DFT results

With r²SCAN, we obtain for orthorhombic SSc₃ (Cmcm) a modulus of rigidity of 50 GPa and an E of 122 GPa. Calculations on hexagonal BNb₅Si₃ (P6₃/mcm) with GGA-PBEsol yield a modulus of rigidity of 138 GPa and an E of 342 GPa. With r2SCAN+U, we obtain for olivine-type CaCoGeO₄ a modulus of rigidity of 48 GPa and an E of 125 GPa. With r²SCAN, we obtain for LaP3O9 (C2221) a modulus of rigidity of 26 GPa and an E of 70 GPa. Calculations on cubic BaNbO₆SrZr (F4̄3m) with r2SCAN+rVV10 yield a modulus of rigidity of 94 GPa and an E of 240 GPa. With r2SCAN+rVV10, we obtain for rhombohedral rubidium hexafluoroantimonate (R3̄) a modulus of rigidity of 13 GPa and an E of 32 GPa. Calculations on KCuZrSe3 (Cmcm) with r²SCAN yield a modulus of rigidity of 23 GPa and an E of 57 GPa. Calculations on Li6Cu7 (R-3m) with r²SCAN yield a modulus of rigidity of 28 GPa and an E of 72 GPa.